Calculated properties

- c-Si, Os interstitial, charge +1, spin 1/2, about D2d symmetry, nucleus: Os with 10 Si at 2.45 to 2.75 Å, part of the defect and with the most spin: PBEsol on HSE06 geometries (remark: sensitive to the k-mesh) spin-up minus spin-down electron count in the atom's Voronoi cell 0.275 electrons